## monoclinic yttrium platinum silicide (Y$_2$PtSi) in P2$_1$/m, No. 11, (001) slab, 14.6 Å thick
r2SCAN+SOC results
remark: doubtful: it includes the strain energy of another functional's geometry
E$_{surf}$: 1.31 J/m²

## Hg3SSe2 in Cmc21
PET-OMat-S+D3(BJ) (machine-learned potential) results
softest optical mode frequency at q = 0 (negative if unstable): 18.45 cm-1

## (110) monoclinic Ag-Cu compound Ag$_4$Cu surface in C2/c, No. 15, 8.7 Å thick
HISS results
remark: doubtful: it includes the strain energy of another functional's geometry
E$_{surf}$: 0.98 J/m²

## NiAs-type SnCu, gallium replacing copper, sublattice concentration 1/16
PET-OMat-S (machine-learned potential) results
substitutional energy: 0.16 eV

## monoclinic ordered In$_{0.625}$Ga$_{0.375}$Te$_{0.5}$Se$_{0.5}$ in Cm, No. 8, 2D sheet, 2 layers thick
rVV10 results
energy of cleavage: 0.43 J/m²

## monoclinic titanium tungsten oxide (TiWO$_5$) in Cm, No. 8, (010) slab, 9.4 Å thick
HSE06 results
computed VBM–CBM gap: 2.63 eV

## (0001) hexagonal AcAt$_3$ surface in P6$_3$/m, No. 176, 12.3 Å thick
SCAN+rVV10 results
E$_{vac}$ − E$_{CBM}$: 3.11 eV

## MoNiCu in P-6m2, (11-20) surface, 8.2 Å film
SevenNet-0 (machine-learned potential) results
E$_{surf}$: 1.80 J/m²

## tetragonal ordered Mg$_{0.25}$Cd$_{0.25}$Zn$_{0.5}$O in I$\bar{4}$, No. 82
HSE06 results
computed widest band gap in the vicinity of the Fermi level: 2.475 eV
computed E$_{LUMO}$ − E$_{HOMO}$: 2.475 eV

## Hf4In2BN in P-3m1, Pb substituting for In, 1 in 8
r²SCAN results
lattice parameter a: 3.352 Å
c-axis lattice parameter: 14.70 Å
average distance from the impurity site to the 12 nearest atoms: 3.244 Å
change in average atomic volume: 0.228 %

## tetragonal tantalum molybdenum carbide (Ta$_3$Mo$_3$C$_4$) in P4mm, No. 99, (110) slab, 6.6 Å thick
SG4 results
remark: doubtful: it includes the strain energy of another functional's geometry
E$_{surf}$: 2.11 J/m²

## (110) tetragonal Ti-Rh-Pt compound Ti$_5$Rh$_4$Pt surface in P4/mmm, No. 123, 8.2 Å thick
r²SCAN results
average distance from each atom to its closest neighbor: 2.605 Å
film thickness (nucleus to nucleus): 6.665 Å
minimum nearest-neighbour distance: 2.519 Å

## Y2NBr3 in C2/m
r²SCAN results
density: 4.450 g/cm^3
average distance from each atom to its closest neighbor: 2.587 Å
lattice parameter a: 17.58 Å
unit-cell edge length b: 3.865 Å
c-axis lattice parameter: 11.35 Å
lattice angle β of the conventional cell: 123.4 °

## w-InN, lithium replacing indium, sublattice concentration 1/18
r2SCAN+D3(BJ)-ATM results
substitutional energy: 3.01 eV

## tetragonal hafnium cobalt germanide (HfCoGe$_2$) in P4/nmm, No. 129, tungsten replacing hafnium, sublattice concentration 1/8
HSE06 results
substitutional energy: 2.64 eV

## tetragonal CdZn₃Cs₄As₄ in I4̄2m
PBEsol results
density: 5.562 g/cm^3
average distance from each atom to its closest neighbor: 2.892 Å
lattice parameter a: 6.282 Å
c-axis lattice parameter: 17.25 Å
mean Cd–neighbor distance (4 nearest neighbors): 2.727 Å
mean Zn–neighbor distance (4 nearest neighbors): 2.625 Å